Calculated properties

La2YSnC (P4/mmm) | DFT-r2SCAN | L* 71 | color coordinate a* 1 | CIELAB b* -2 | chroma C* 3
Pd4CuZn5 (P4/mmm) | DFT-r2SCAN | L* 83 | color coordinate a* 3 | CIELAB b* 11 | chroma C* 12
Zr4RhC2 (Cmcm) | DFT-r2SCAN | L* 73 | color coordinate a* 2 | CIELAB b* 5 | chroma C* 5
PtCd (P4/mmm) | DFT-r2SCAN | L* 80 | color coordinate a* 1 | CIELAB b* 6 | chroma C* 6
Mg4GaGe3 (Pmm2) | DFT-r2SCAN | L* 75 | color coordinate a* 2 | CIELAB b* -8 | chroma C* 9
HfCu2Zn2 (Pmmn) | DFT-r2SCAN | L* 78 | color coordinate a* 2 | CIELAB b* 9 | chroma C* 9
LaHfIn6 (P4/mmm) | DFT-r2SCAN | L* 85 | color coordinate a* -1 | CIELAB b* 3 | chroma C* 3
Ti4CuAu3 (P4mm) | DFT-r2SCAN | L* 81 | color coordinate a* -4 | CIELAB b* 11 | chroma C* 12
Y2Pd3Ga5 (Ibam) | DFT-r2SCAN | L* 75 | color coordinate a* 4 | CIELAB b* 6 | chroma C* 7
arsenic (P-3m1) | r²SCAN+rVV10 | L* 66 | color coordinate a* 1 | CIELAB b* -4 | chroma C* 4
AgCu2MnS4 (I-42m) | DFT-r2SCAN | L* 54 | color coordinate a* -10 | CIELAB b* -11 | chroma C* 15
Mn3C2 (R-3c) | DFT-r2SCAN | L* 78 | color coordinate a* 0.00 | CIELAB b* 2 | chroma C* 2
SrAg5Se4 (Immm) | DFT-r2SCAN | L* 53 | color coordinate a* -4 | CIELAB b* -3 | chroma C* 5
La2GaGe3 (Fmmm) | DFT-r2SCAN | L* 78 | color coordinate a* 0.00 | CIELAB b* 5 | chroma C* 5
Pd6Au5In (Cmmm) | DFT-r2SCAN | L* 82 | color coordinate a* 0.00 | CIELAB b* 5 | chroma C* 5
Zr6CoCu (I4/mmm) | DFT-r2SCAN | L* 81 | color coordinate a* 3 | CIELAB b* 4 | chroma C* 5